Formula	Case	Functional	Remark	Result
interstitial C near the interface of SiO2 on the polar faces of 4H-SiC	2.1 Å into the amorphous SiO2 from interface 1, the Si face, (0001), of 4H-SiC against SiO2, bonded to 1 O at charge +2, bonded to 1 H + 1 O + 1 Si at charge -1	HSE06	one site in one model; the defect moves or rebonds away from this site	M_tot (spin) for charge state +1 1 μB; length of the shortest bond formed by the C atom, with H, charge state +1 1.083 Å; q_IAO(C), charge state +1 0.16 e; Hirshfeld spin population of the most spin-polarized atom, C, charge state +1 0.59 μB
O vacancy with added N near the amorphous SiO2/amorphous InGaZnO4 interface (model 2)	6.6 Å into the amorphous InGaZnO4 from interface 1	HSE06	one site in one model	M_tot (spin) for charge state +4 1 μB; length of the shortest bond formed by the N atom, with O, charge state +4 1.314 Å; q_IAO(N), charge state +4 0.08 e; Hirshfeld spin population of the most spin-polarized atom, N, charge state +4 0.61 μB